Computed values

Q: What does r2SCAN+rVV10 give for an F atom (bonded to 2 W of the surface; one of 2 alike) of the adsorbed product of the step WF5* → WF4* + F* (earlier: WF6 dissociates at its bond to F) on bare W(110) slab (adsorbed at an areal density of 0.88/nm²) (remark: the product may have lower forms)?
A: The shortest bond length F-W (to the surface) is 2.11 Å, the longest bond length F-W (to the surface) is 2.12 Å and the height above the adsorbate-free surface's top heavy atom is 1.6 Å.